We ran r2SCAN on LiCuSbO4 in Imma (remark: the magnetic order is undecided) and found that its net magnetization is 0.14 μ_B/atom.

We ran r²SCAN+rVV10 on Ta3Ni5Se in P4/nmm and found that its formation energy from the elements is -0.34 eV atom⁻¹.

When Ti3TaP4 in P3m1 is calculated with r2SCAN, the ρ is 5.97 g cm⁻³, the E_coh is 5.63 eV atom⁻¹ and the electronic DOS g(EF) is 0.348 per eV per atom.

When Ba3BAs3 in P63/m is calculated with r²SCAN+rVV10, the average volume per atom is 33.4 A^3/atom.